Calculated properties

Formula	System	Functional	Remark	Base-10 logarithm of the forward frequency factor in s⁻¹ at 250 °C	log10 of the forward reaction rate constant in s⁻¹, T = 250 °C
TiN (100), bare	reaction C2H5S* → C2H4 + S* + H* at a full inhibitor layer of ethanethiol (bound by EtSH → C2H5S* + ½ H2; 5.0 per nm²), slab cell with a surface area of 1.78 nm²	transition-state theory on r2SCAN+rVV10	this method missed its lab check on layers' densities and losses; with estimated vibrations	13.2	-7.8